First-principles data

Q: What does B3LYP-D4/C-PCM with 12 explicit outer waters give for the [Zn(C₇H₃NO₄)(H₂O)₃] species in an aqueous medium (octahedral, singlet, ligand bound by 2 carboxyl O and 1 ring N; ligand, in any protonation state: dipicolinate)?
A: The mean bond length from Zn to the ligand's ring N is 2.093 Å, the mean bond length from Zn to the ligand's carboxyl O is 2.197 Å, the mean bond length from Zn to water is 2.125 Å, the number of hydrogen bonds donated to the outer waters is 6 and the number of hydrogen bonds accepted from the outer waters is 5.

Q: What does B3LYP-D4/C-PCM with 12 explicit outer waters give for [Zn(C₆H₈N₃O₂)(H₂O)₃]+ in aqueous media (octahedral, singlet, ligand bound by 1 amine N, 1 carboxyl O and 1 ring N, protonated at ring N; ligand, in any protonation state: L-histidinate)?
A: The mean bond length from Zn to the ligand's ring N is 2.111 Å, the mean bond length from Zn to the ligand's amine N is 2.130 Å, the mean bond length from Zn to the ligand's carboxyl O is 2.179 Å, the mean bond length from Zn to water is 2.167 Å, the number of hydrogen bonds donated to the outer waters is 7 and the number of hydrogen bonds accepted from the outer waters is 5.